Computed values

the gas-phase reaction TaCl4(OH) → TaCl4 + OH by PBE0-D3(BJ) => interatomic distance from tantalum to the oxygen atom of the leaving ligand in the reactant 1.865 angstrom, total Wiberg-Mayer bond order to the leaving ligand 1.09, relaxed force constant of the breaking bond 393 N/m, total Bader charge of the departing ligand in the reactant complex -0.52 e, electronic bond dissociation energy without fragment relaxation 503 kJ/mol